SevenNet-0 (machine-learned potential) run on tetragonal Na2Zn (I4/mcm, No. 140) finished: elastic tensor component C44 = 7.78 GPa, Hill-averaged Poisson ratio = 0.324, longitudinal wave velocity of the polycrystalline aggregate = 3.630 km/s, vt (polycrystal) = 1.851 km/s, ΘD (elastic) = 206.2 K